First-principles data

At the DFT-PBEsol level, V_O in beta-gallium oxide (threefold (two tetrahedral Ga neighbors) O site, neutral) (remark: a lower structure may have been missed; this charge state may not be the stable one) shows a distance from the vacant site to Ga (the 2 nearest Ga) of 1.60 Å and a distance from the vacant site to Ga (the 3rd nearest Ga) of 2.07 Å.
At the ωB97M-V/SMD//B3LYP-D4 level, the aqueous SiH(GeH$_{3}$)F-GeH$_{3}$ + OH⁻ reaction (Si–Ge cleavage, SiGe cluster model) (3 additional explicit H₂O, etchant at 1 mol L⁻¹, associative reaction path) (remark: this method missed its lab check) shows an electronic energy of the product complex relative to the separated reactants of -161.8 kJ/mol.
According to r2SCAN+rVV10, a surface Co atom (bonded to 9 Co, and to Hf of the adsorbate; 0.1 Å below the adsorbate-free surface's top heavy atom) beside the adsorbed product of the step HfCl4 → HfCl3* + Cl* on adsorbate-free Co(0001) (θ = 1.19 nm⁻²) (remark: the product may have lower forms) has a shortest bond length Co-Co of 2.33 Å, a longest bond length Co-Co of 2.48 Å and a bond length Co-Hf (to the adsorbate) of 2.36 Å.
At the harmonic free energies on optB88-vdW//rev-vdW-DF2 level, an adlayer of atomic F on Mo/Si-terminated tetragonal MoSi2(110) (1.25 nm² cell) (remark: not checked against measurements; rough, and ignores reactions; a lower bound, as no denser layer was counted) shows an equilibrium coverage (200 °C, under 10 Pa of F2) of 16.8 per nm², an equilibrium coverage (300 °C, under 10 Pa of F2) of 16.8 per nm² and an equilibrium coverage (400 °C, under 10 Pa of F2) of 16.8 per nm².
At the HISS level, interstitial hydrogen near the interface between amorphous HfO$_{2}$ and the underlying amorphous InGaZn$_{4}$O$_{7}$ (distance to interface 1 = 1.1 Å, in a-InGaZn$_{4}$O$_{7}$, CN(O) = 1 at q = +1, CN(Hf) = 1 and CN(Zn) = 1 at q = -1, E$_{F}$ - E$_{VBM}$(a-InGaZn$_{4}$O$_{7}$) = 0, μ referenced to H$_{2}$ molecules) (remark: one site in one model; not checked against measurements) shows a formation energy (charge +1) of -3.59 eV and a formation energy (charge -1) of 4.11 eV.
At the ωB97X-D3(BJ) level, gaseous Rh(CH3O)(PF3)2 shows a dipole moment of 2.08 D.
According to optB88-vdW//rev-vdW-DF2, SiH$_{2}$(ads) → SiH(ads) + H(ads) on Ni-terminated δ-Ni$_{2}$Si(100) (axes b < a < c) (remark: not checked against measurements) has a reaction energy (each species adsorbed separately) of 0.06 eV.
According to LAK, α-Rh$_{2}$As (structure optimized with r2SCAN) has a mean Fermi velocity of 8.42 ×10⁵ m/s.